First-principles data

Crystal & Space group & Method & Remark & Formation energy per atom [eV/atom] \\
\hline
La2Rh2Pd & Immm & DFT (PBEsol) & - & -0.68 \\
Al$_5$Se$_8$ & F$\bar{4}$3m & PET-OMat-S (machine-learned potential) & - & -0.75 \\
MoRuIrO$_6$ & P3m1 & r2SCAN+rVV10 & doubtful: it includes the strain energy of another functional's geometry & -1.21 \\
Ir3PtAl4 & P4/mmm & DFT (LDA) & doubtful: it includes the strain energy of another functional's geometry & -0.95 \\